Computed values

Crystal; Symmetry; Case; Method; Remark; Work function [eV]
tetragonal Ag₃Cu₇; P4/mmm; (110) face, 8.0-Å-thick slab; hybrid DFT (HSE06); -; 4.42
monoclinic Ag₃CsSe₂; C2/m; (100) face, 15.2-Å-thick slab; DFT (LDA); -; 4.01
Ca2Ir2In; -; (100) film, about 10 Å thick (on the ordered crystal's own axes), with Ba for the outermost Ca; DFT-PBEsol; -; 2.20
monoclinic La₆P₅S; C2/m; (010) face, 6.3-Å-thick slab; HSE03; -; 3.21
BrLuO; -; point defect Te_Br in a sheet, dopant: Te, 25%; optPBE-vdW; doubtful; 5.91
orthorhombic K₂PdTe₂; Immm; (100) face, 10.0-Å-thick slab; TASK; doubtful; 2.98
IrCo2Ni; -; (11-20) film, about 8 Å thick, with Ru for the outermost Co; DFT-PBEsol; -; 4.82
AgF; P63/mmc; (10-10) surface, 10.6 Å film; DFT (r2SCAN); doubtful; 5.32
CuO₂Sr; -; (100) surface slab, thickness: approx. 9 Å; DFT-PBEsol; -; 2.62
tetragonal HfNbSn; I4/mmm; (001) face, 15.2-Å-thick slab; DFT (r2SCAN); -; 3.72
Ta2Fe3Co; -; (10-10) film, about 12 Å thick (on the ordered crystal's own axes); DFT (LDA); -; 4.18
trigonal AuCo₃Sn₂; P3̄m1; (101̄0) face, 11.2-Å-thick slab; DFT (LDA); -; 4.59
tetragonal Ag₂ScY₃; P4/mmm; (101) face, 6.8-Å-thick slab; DFT-PBEsol; -; 3.36
trigonal As₂HfNi₂; P3̄m1; (112̄0) face, 7.9-Å-thick slab; HISS; -; 4.78
tetragonal AgAu₂Mn; I4̄m2; (100) face, 6.0-Å-thick slab; DFT-PBEsol; -; 4.69
tetragonal Fr₂H₂Pt; I4/mmm; (100) face, 6.6-Å-thick slab; HISS; -; 2.57
hexagonal Mg₆Sr₂Zn₃; P6̄2m; (101̄0) face, 22.1-Å-thick slab; r2SCAN+D3(BJ)-ATM; -; 3.24
monoclinic Co₄GaY₄; C2/m; (010) face, 6.0-Å-thick slab; DFT-PBEsol; -; 3.56
MgLaPd2Al; P4/nmm; (100) surface, 10.7 Å film; hybrid DFT (HSE06); -; 3.44
Sc5SnTe5; C2/m; (100) surface, 18.4 Å film; SOGGA; -; 3.89
tetragonal AlSiTa₄; I422; (100) face, 12.4-Å-thick slab; DFT-PBEsol; -; 3.93
monoclinic S₂Sc₅; C2/c; (100) face, 14.5-Å-thick slab; HISS; -; 3.47
ScZrTi2P2; I4mm; (100) surface, 5.5 Å film; DFT (r2SCAN); -; 3.54
ScZn₃Zr; -; (010) surface slab, ≈13-Å-thick layer, indices in the ordered crystal's lattice basis; hybrid DFT (HSE06); -; 3.11